Calculated properties

Formula	Symmetry	Case	Functional	Result	measured
rubidium indium diselenide (RbInSe₂)	No. 140	species: O2, start: crystal	r²SCAN	O₂ mass uptake (step 1) 6.7 %	-
LuFe₆Ga₆	No. 71	-	r²SCAN	mass density 8.46 g/cm3; energy above the convex hull of competing phases -21 meV per atom; E_coh 4.07 eV/atom; density of states at the Fermi energy 0.39 per eV per atom	-
BaMgB₂O₅	No. 5	-	r²SCAN	formation energy per atom -2.9 eV/atom	-
Ac4NiMn3O12	R-3	-	HSE	formation energy per atom -2.7 eV/atom	-
Mn₉Pt₈B₂	No. 65	-	r²SCAN	formation energy per atom -0.6 eV/atom	-
Au4I3Cl	Pmm2	-	r²SCAN	optical dielectric constant calculated with r2SCAN 6.07	-
K₂TlBi	No. 186	-	GGA-PBE	mass density 4.90 g/cm3; E_coh 1.84 eV/atom; density of states at the Fermi energy 0.31 per eV per atom	-
Ca2GeSiN4	I-4	-	r²SCANh	calculated smallest direct gap 5.08 eV; mass density 3.94 g/cm3	-
MnNiBeAl	No. 216	-	r²SCAN	magnetic moment per atom 1.0 Bohr magnetons per atom	-
Rb₃ZnP₂H	No. 8	start: HSE06	GW (G0W0 from HSE06)	calculated Eg 2.4 eV	-
potassium cyanide (KCN)	No. 44	-	r²SCAN	mass density 1.59 g/cm3; E_coh 4.79 eV/atom	KCN (cubic, Fm-3m): density 1.52 g/cm³ (298 K)
CaCdB₂O₅	No. 2	-	r²SCAN	mass density 3.94 g/cm3; E_coh 5.87 eV/atom	-
BaCaS₂	No. 166	-	r²SCAN+rVV10	cell volume per atom 27 Å3/atom	-
KAg	Pm-3m	-	r²SCAN	cell volume per atom 33 Å3/atom	-
Cu₂Al₂Si	No. 164	-	r²SCAN	mass density 4.81 g/cm3; E_coh 3.91 eV/atom; density of states at the Fermi energy 0.297 per eV per atom	-
LiCuSe	No. 129	-	r²SCAN	formation energy per atom -0.8 eV/atom	-
MoKrCl3	P63/mmc	-	HSE	formation energy per atom -0.9 eV/atom	-
Hf₂MnOs	No. 225	double counting: fixed, kelvin: 600	PBEsol+DMFT at 600 K with a fixed double counting, paramagnetic	energy gap from paramagnetic DMFT 0.0 eV; mass enhancement m*/m from DFT+DMFT 1.5; Sommerfeld coefficient γ per formula unit from DMFT 13.2 mJ/(mol K²); largest screened local moment along one axis from paramagnetic DMFT 0.7 μB; largest DMFT instantaneous on-site magnetic moment (z component) 1.98 μB	-
V₄TeS₈Br₄	No. 59	-	r²SCAN+rVV10	calculated smallest direct gap 0.85 eV	-
NiRuF6	R-3	-	r²SCAN+rVV10	mass density 4.91 g/cm3; energy above the convex hull of competing phases -40 meV per atom; E_coh 4.23 eV/atom	-
half-Heusler HfIrAs	-	-	GGA-PBE	formation energy per atom -0.9 eV/atom	-
TmAu2Ge2	I4/mmm	-	r²SCAN	mass density 12.10 g/cm3; energy above the convex hull of competing phases 171 meV per atom; density of states at the Fermi energy 0.22 per eV per atom	-
YNiSi	Pnma	-	GGA-PBEsol	cell volume per atom 17 Å3/atom	-
ThNbSe₂Br₆	No. 12	-	r²SCAN+D4	mass density 5.43 g/cm3; energy above the convex hull of competing phases 18 meV per atom	-